DFT results

With r2SCAN, we obtain for orthorhombic Ag8Ba3 (114) (space group Immm) a r²SCAN adsorption energy of H2O of -0.70 eV, a r²SCAN adsorption energy of NH3 of -0.65 eV and a r2SCAN adsorption energy difference (H2O minus NH3) of -0.040 eV. With r2SCAN, we obtain for tetragonal Al8Ag55Ta (201) (space group P4/mmm) (slab: large) a r²SCAN adsorption energy of H2O of -0.81 eV, a r²SCAN adsorption energy of NH3 of -1.27 eV and a r2SCAN adsorption energy difference (H2O minus NH3) of 0.45 eV. Calculations on monoclinic AuPt4IrNi26Ge30BSb (011) (space group Pm) (slab: large) with r2SCAN yield a r²SCAN adsorption energy of H2O of -0.41 eV, a r²SCAN adsorption energy of NH3 of -1.18 eV and a r2SCAN adsorption energy difference (H2O minus NH3) of 0.77 eV. With r2SCAN, we obtain for orthorhombic Ir3Ge2 (130) (space group Cmcm) a r²SCAN adsorption energy of H2O of -0.73 eV, a r²SCAN adsorption energy of NH3 of -1.33 eV and a r2SCAN adsorption energy difference (H2O minus NH3) of 0.60 eV. With r2SCAN, we obtain for cubic SnAgIr2 (111) (space group Fm-3m) (slab: large) a r²SCAN adsorption energy of H2O of -0.36 eV, a r²SCAN adsorption energy of NH3 of -0.50 eV and a r2SCAN adsorption energy difference (H2O minus NH3) of 0.14 eV. Calculations on hexagonal Ni2P (11-21) (space group P-62m) (slab: large) with r2SCAN yield a r²SCAN adsorption energy of H2O of -0.36 eV, a r²SCAN adsorption energy of NH3 of -0.81 eV and a r2SCAN adsorption energy difference (H2O minus NH3) of 0.44 eV. Calculations on orthorhombic Pt2CuO3 (010) (space group Ama2) with r2SCAN yield a r²SCAN adsorption energy of H2O of -1.39 eV, a r²SCAN adsorption energy of NH3 of -1.68 eV and a r2SCAN adsorption energy difference (H2O minus NH3) of 0.29 eV. With r2SCAN, we obtain for rhombohedral Ga3Ir3Ni2 (10-11) (space group R-3m) (slab: large) a r²SCAN adsorption energy of H2O of -0.50 eV, a r²SCAN adsorption energy of NH3 of -0.95 eV and a r2SCAN adsorption energy difference (H2O minus NH3) of 0.45 eV.